At the DFT (r2SCAN) level, monoclinic calcium metaniobate (CaNb₂O₆) [#12] shows a calculated band gap Eg of 4.18 eV.

According to DD-RSH-CAM with spin-orbit coupling, ScSbS3 [Pnma] has a calculated band gap Eg of 2.25 eV.

According to DFT (r2SCAN), cubic Pd₇In [#225] has a calculated band gap Eg of 0.00 eV.

At the DFT (r2SCAN) level, CeHf7O16 [P1] shows a calculated band gap Eg of 2.15 eV.